First-principles data

Task: estimate the rev-vdW-DF2 result for Ti(CH<sub>3</sub>)Cl<sub>2</sub>* dissociation to Ti(CH<sub>3</sub>)Cl* + Cl* on the Ti<sub>5</sub>Si<sub>3</sub>(0001) surface exposing both Si and Ti (remark: this method missed its lab check; the program warned about an electronic state).
Answer: energy barrier for the surface reaction from the adsorbed initial state 0.38 eV

Q: What does HSE06 on r2SCAN geometries give for an O atom (bonded to 1 In, 1 Ga and 1 Zn at 1.92 to 2.06 Å) in amorphous indium gallium zinc oxide with an atomic ratio of In:Ga:Zn = 3:1:1 (defect-free, quenched sample 7) (remark: such values missed their lab check; a learned potential made the glass)?
A: The ¹⁷O quadrupolar coupling constant C_Q is 4.29 MHz.

Q: What does PBEsol on r2SCAN geometries give for vacancy-mediated In diffusion in zirconium(IV) carbide (ZrC) (space group Fm-3m) (on Zr's site, paired with a vacancy of Zr, rich limits set by the pure elements or spontaneous vacancies, ignoring other compounds) (remark: the same calculation in r2SCAN missed its lab check; a lower path may be missing; diffusion in real samples may be far faster)?
A: The activation energy of diffusion with equilibrium vacancies, Zr-rich is 9.77 eV and the activation energy of diffusion with equilibrium vacancies, C-rich is 8.80 eV.

Q: What does rev-vdW-DF2 give for the NH<sub>2</sub>N adsorbate on Ir(100)?
A: The q<sub>Bader</sub>(ads) is -0.16 e, the work function change upon adsorption at one adsorbate per 1.19 nm² is -1.03 eV and the highest unscaled harmonic adsorbate frequency ω<sub>max</sub> is 3520 cm^-1.

Q: What does r2SCAN give for V_Ge near the interface of SiO<sub>2</sub> on strain-relaxed Si<sub>0.25</sub>Ge<sub>0.75</sub>(001) (4.7 Å into the Si0.25Ge0.75 from interface 2, at a site bonded to 3 Ge + 1 Si) (remark: one site in one model; one charge is only metastable; a nearby site is lower; a lower state of another sort isn't counted; includes a wider rearrangement of the stack; the carrier is trapped on other atoms nearby; the same calculation in HSE06 missed its lab check)?
A: The ε(+1/0) − E<sub>VBM</sub>, Si<sub>0.25</sub>Ge<sub>0.75</sub> is -0.43 eV.

Q: What does PBEsol + Landauer transport give for Mn at the Σ13 (431)[-111] symmetric tilt grain boundary in bcc Mo (substituting for Mo, 3.95 solute atoms per nm²) (remark: the same calculation in r2SCAN missed its lab check on pure metals' clean boundaries; what a magnetic solute adds depends strongly on the functional; the functionals differ on the solute's moment; may not be converged)?
A: The spin-up specific resistance is 1.70 fΩ m² and the spin-down RA product is 1.61 fΩ m².

Task: estimate the HSE06-D3(BJ)//r2SCAN+rVV10 with a ωB97M-V cluster correction result for the etch step (*Ge)GeHF2 + H2O(g) → *GeH + GeHF2(OH)(g) (H2O breaking the last Ge-Ge back bond) on hydrogen-terminated germanium (111) with one Ge-H bond per top-layer atom (1.25 nm² cell) (remark: r2SCAN+rVV10 missed its lab check on barriers).
Answer: activation barrier relative to the adsorbed reactants 2.03 eV, energy of the transition state with respect to the infinitely separated reactants 1.74 eV, reverse activation barrier with respect to the adsorbed final state 1.68 eV and effective activation energy E<sub>a</sub>,eff (largest rise from any state to any subsequent state, desorption included) 2.03 eV

Q: What does HSE06-D3(BJ)//r2SCAN+rVV10 with a CCSD(T) cluster correction give for the reaction O-Si(SiCl3)Cl2* + NH3 → O-SiCl2(NH2)* + SiHCl3 (co-reactant's ligand exchange; following O-H* + Si2Cl6 → O-Si(SiCl3)Cl2* + HCl; the grafted Si is bonded to one O of the surface; SiCl3 = trichlorosilyl) on α-cristobalite SiO<sub>2</sub>(101) with a single-silanol surface concentration of 4.9 × 10¹⁴ cm⁻² (1.63 nm² cell) (remark: r2SCAN+rVV10 missed its lab check on barriers)?
A: The energy barrier relative to the adsorbed reactants is 1.15 eV, the barrier height measured from the separated reactants is 0.58 eV and the reverse activation barrier E<sub>a</sub>,r with respect to the adsorbed products is 1.69 eV.

Task: estimate the HSE06 result for Sb on the Mg site (SbMg) in ordered Mg<sub>0.5</sub>Zn<sub>0.5</sub>Se (space group P-4m2) (an ordered alloy) (remark: the host's gap may be too narrow).
Answer: charge-state transition level (+/2+) referenced to the VBM 0.67 eV, charge-state transition level (+/2+) under the CBM 2.28 eV, charge-state transition level (0/+) referenced to the VBM 2.11 eV, charge-state transition level (0/+) under the CBM 0.83 eV, charge-state transition level (-/0) referenced to the VBM 2.71 eV and charge-state transition level (-/0) under the CBM 0.24 eV

Q: What does ωB97M(2) with measured sublimation enthalpies give for the reaction Rh(CH2CHCHCH2)Cp(g) + 1/2 CH3OH(g) → Rh(s) + CpH(g) + CH2CHCHCH2(g) + 1/2 HCHO(g) (remark: the same calculation in ωB97M-V missed its lab check)?
A: The ΔH(298 K) of reaction is 0.74 eV.

Q: What does r2SCAN+rVV10 give for the band of the twist of SiH2 bonded to two O (one mode per cell) at the reacting site after the step O-SiH3* + H2O → O-SiH2(OH)* + H2 (earlier: SiH3(NiPr2) binds at O-H and loses NiPr2 as HNiPr2) on amorphous InGaZnO4 with 6.9 OH per nm² (1.2 nm² cell) (remark: one small patch, and a learned potential made the glass; the product may have lower forms)?
A: The assigned motion's contribution to the vibrational band is 55 %.

Task: estimate the r2SCAN+rVV10 on rev-vdW-DF2 geometries result for an ordered monolayer of the phosphonic acid C7H9O3P (R-PO(OH)2 → RPO3H* + H*, R = benzyl, H* on a surface anion) on bare (10-10) surface of AlN (remark: this kind of calculation missed its lab check; at one density or more, protons moved, so the layer isn't quite the equation's product; at one density or more, the molecules pull a cation off the surface, and may etch it).
Answer: most stable coverage by energy per molecule (among 2.59, 3.24 and 4.32) 2.59 molecules/nm²